Simulation summary

- Ga$_{2}$IrLi in Fm-3m, at a pressure of 12 GPa: PBEsol elastic stiffness c44 108.6 GPa, ν$_{VRH}$ 0.384
- C15 Mo$_{2}$Zr: PBE mean density of states in a window of roughly ±0.2 eV centred on E$_{F}$ 0.545 states/eV per atom
- Ga2AlSb3 in I-4m2: PBE atomic volume 30.0 Å³/atom
- WNbCSi in P3m1: PBEsol elastic stiffness c13 186.7 GPa, elastic stiffness c33 455.1 GPa, elastic stiffness c44 177.0 GPa, direction-averaged Drude plasma frequency 3.893 eV, ħω_p,ab 3.769 eV, Drude plasma energy ħω_p along the c axis 4.131 eV